First-principles data

Calculations on Cs2Bi2O5 (P1) with PBEsol yield an E_f of -1.3 eV per atom.

Calculations on Sn2SSe2Te (Imm2) with PBEsol yield an E_f of -0.3 eV per atom.

With MACE-MPA-0 (machine-learned potential), we obtain for FeGeScSiZr (Cm) an E_f of -0.7 eV per atom.

With PET-OMat-S (machine-learned potential), we obtain for In3Ir2Mg3Pt (P-62m) an E_f of -0.4 eV per atom.

Calculations on Y4Zn3Ga (R-3m) with r2SCAN yield an E_f of -0.5 eV per atom.

Calculations on a sheet of MoS3SeV (Cm) (1-layer) with r²SCAN+D3(BJ) yield an E_f of -0.9 eV per atom.

With TM, we obtain for Hf2NbAl (Cmcm) (remark: doubtful: it includes the strain energy of another functional's geometry) an E_f of -0.2 eV per atom.

Calculations on Hf5In (P-62m) with r²SCAN+D3(BJ) (remark: doubtful: it includes the strain energy of another functional's geometry) yield an E_f of -0.1 eV per atom.

Calculations on Ir5NbV2 (Amm2) with r2SCAN yield an E_f of -0.5 eV per atom.

Calculations on Ti3Pt2NiAl3 (P-62m) with PET-OMat-S (machine-learned potential) yield an E_f of -0.8 eV per atom.

With r²SCAN+rVV10, we obtain for Ta2CN (Cmc21) an E_f of -0.9 eV per atom.

Calculations on AuPd4Zn5 (P4/mmm) with HSE06 (remark: doubtful: it includes the strain energy of another functional's geometry) yield an E_f of -0.6 eV per atom.

With PBEsol, we obtain for Na4Y2ScInSe8 (C2/m) an E_f of -1.4 eV per atom.

With r²SCAN+rVV10, we obtain for Nb2NiGe2 (C2/m) (remark: doubtful: it includes the strain energy of another functional's geometry) an E_f of -0.5 eV per atom.

With r2SCAN, we obtain for AgNbS2Se (Cmc21) an E_f of -0.8 eV per atom.

Calculations on a sheet of HfS4Se2Sn2 (C2/m) (1-layer) with rVV10 yield an E_f of -0.6 eV per atom.